Simulation summary

Formula; Symmetry; Case; Theory; Remark; Result
ZrTa2O7; C2; temperature: 300; DFT (r2SCAN); -; lattice contribution to the c-axis thermal conductivity at 300 K from Boltzmann transport theory at the r2SCAN level 4.03 W m-1 K-1
AlB2-type BaGa2; -; -; DFT (r2SCAN); -; ΔEf -0.58 eV per atom
cubic SrCdSi; F-43m, #216; -; r2SCAN+rVV10; -; ΔEf -0.29 eV per atom
orthorhombic LaC2; Immm, #71; -; DFT (r2SCAN); -; "percentage of the positive CTE contribution offset by negative-Grüneisen modes at 300 K (r2SCAN) 1 %; r2SCAN full-QHA average linear CTE at 300 K 8.5 ×10⁻⁶ K⁻¹; mean thermal pressure coefficient over 300–1000 K (r2SCAN) 2.57 MPa/K"
CuAu-ordered AgInS2; -; -; r2SCAN+rVV10; -; ΔEf -0.54 eV per atom
orthorhombic Na3W2O7; Cmc21, #36; wavelength: 633, thickness: 10; DFT (PBEsol); -; reflectivity difference ΔR between polarisations at λ = 633 nm 15 points
ilmenite NiTiO3; R-3, #148; start: r²SCAN; spin-polarised G0W0 from r2SCAN; -; E(lowest empty d) − E_CBM (G0W0, r2SCAN starting point) 0.00 eV
tetragonal Sr2CaAs2; I-42d, #122; -; hybrid DFT (HSE06); -; computed smallest valence-to-conduction band separation at the same k-point 0.65 eV
monoclinic ordered CdIn2SnAs0.25P3.75; Cm, #8; temperature: 300; r2SCAN+rVV10; -; "lattice thermal conductivity along the most conductive direction at 300 K (BTE, r2SCAN) 21.19 W m-1 K-1; isotopically pure average lattice thermal conductivity at 300 K (r2SCAN, BTE) 20.67 W m-1 K-1; four-phonon scattering fraction for heat-carrying modes at 300 K from the Boltzmann transport equation with r2SCAN 16.7 %; Λ50 at 300 K (phonon BTE, r2SCAN) 540.2 nm; a-axis lattice thermal conductivity at 300 K (r2SCAN, phonon BTE) 20.69 W m-1 K-1; b-axis lattice thermal conductivity at 300 K from the Boltzmann transport equation with r2SCAN 18.69 W m-1 K-1"
RhIrSe3; Pca21; -; r2SCAN+rVV10; -; bulk modulus B 152 GPa
cubic CdIn5O8; F-43m, #216; -; r2SCAN+rVV10; -; magnetization M 0.00 μB/atom
orthorhombic SmMoO3; Pnma, #62; temperature: 300; Boltzmann equation in r2SCAN+U; without scattering by spins; "r2SCAN+U direction-averaged lattice thermal conductivity κL at 300 K 4.07 W m-1 K-1; smallest principal value of the lattice thermal conductivity tensor at 300 K from the Boltzmann transport equation with r²SCAN+U 3.60 W m-1 K-1; lattice thermal conductivity anisotropy κ_max/κ_min at 300 K (r2SCAN+U, BTE) 1.34"
scheelite-type PbWO4; I41/a; temperature: 300; derived from AMSET without the carriers' screening of phonons (r2SCAN's bands fitted to HSE06's, with spin-orbit coupling), and from the phonons' Boltzmann equation (r2SCAN); -; dimensionless figure of merit at 900 K, optimised over electron concentration, with the phonon thermal conductivity scaled from 300 K 0.52
trigonal Mn2Ga2S5; P-3m1, #164; -; Boltzmann equation in r2SCAN+rVV10; without scattering by spins; "r2SCAN+rVV10 anisotropy ratio (max/min) of the lattice thermal conductivity at 300 K 6.1; κ_lat along the lowest-conductivity axis (T = 300 K, BTE, r²SCAN) 1.14 W m-1 K-1; direction-averaged lattice contribution to the thermal conductivity at 300 K from Boltzmann transport theory at the r2SCAN level 5.03 W m-1 K-1"
rhombohedral SnP2O6; R-3, #148; temperature: 300, grain: 20; Boltzmann equation in PET-MAD, on a structure that the potential relaxed and DFT didn't; -; "Tr(κL)/3 at 300 K (BTE, ML interatomic potential) 13.17 W m-1 K-1; highest principal lattice thermal conductivity at 300 K from the Peierls–Boltzmann equation with a machine-learned force field 13.55 W m-1 K-1; LTC in the most thermally resistive direction at 300 K from the phonon Boltzmann equation with MLIP force constants 12.98 W m-1 K-1; max/min LTC anisotropy at 300 K (MLIP-BTE) 1.04; directionally averaged lattice thermal conductivity κL of the isotopically pure crystal at 300 K from the phonon BTE with an ML potential 13.39 W m-1 K-1; MLIP-BTE average phonon linewidth normalized by frequency at 300 K 1.33 %"
ZnPo; F-43m; temperature: 300; r2SCAN+rVV10; -; "lattice thermal conductivity along the most conductive direction at 300 K (BTE, r2SCAN) 10.84 W m-1 K-1; isotopically pure average lattice thermal conductivity at 300 K (r2SCAN, BTE) 11.00 W m-1 K-1; Γ_4ph/Γ_total of heat-carrying phonons (r2SCAN+vdW, 300 K) 44 %; Λ50 at 300 K (phonon BTE, r2SCAN) 238.9 nm; a-axis lattice thermal conductivity at 300 K (r2SCAN, phonon BTE) 10.84 W m-1 K-1; b-axis lattice thermal conductivity at 300 K from the Boltzmann transport equation with r2SCAN 10.84 W m-1 K-1"
triclinic PbSe4; P1, #1; -; r2SCAN+rVV10; -; "mass density 6.08 g cm⁻³; E_hull (compound itself excluded from the hull) 42 meV per atom; cohesive energy (E_coh) 3.01 eV per atom"
cubic Cs2PaUO6; Fm-3m, #225; -; hybrid DFT (HSE06); -; computed smallest valence-to-conduction band separation at the same k-point 3.83 eV
tetragonal Na2BaCd4; I4/mmm, #139; -; DFT (r2SCAN); -; "shear modulus 11 GPa; modulus of elasticity in tension 29 GPa"
tetragonal Zr4CoNi; I422, #97; -; DFT (r2SCAN); -; "largest atomic magnetic moment 0.68 μ_B; magnetisation μ0M 0.00 T; magnitude of the spin polarization at the Fermi level 0.00 %; min(E_non-FM) − EFM -8 meV per magnetic atom"
cubic Gd3PS3; Pm-3m, #221; temperature: 300; Boltzmann equation in r2SCAN; without scattering by spins; "lattice thermal conductivity (κxx + κyy + κzz)/3 at 300 K in r2SCAN 6 W m-1 K-1; κ_lat along the lowest-conductivity axis (T = 300 K, BTE, r²SCAN) 6.03 W m-1 K-1; ratio of κL in the most conductive direction to that in the least conductive at 300 K (Boltzmann transport, r²SCAN) 1.00"
hexagonal CrRu3B8; P-6m2, #187; spin-orbit: if heavy; isotropic Eliashberg theory in r2SCAN; -; r2SCAN-based isotropic Migdal–Eliashberg critical temperature corrected for spin-orbit interaction where applicable 0.0 K
HoScZn; Pnma; -; DFT (PBEsol); 4f moments left out; magnetization M 0.00 μB/atom
Ir4Ge3Sb6Te3; R-3; -; DFT (r2SCAN); -; "shear modulus 67 GPa; modulus of elasticity in tension 165 GPa"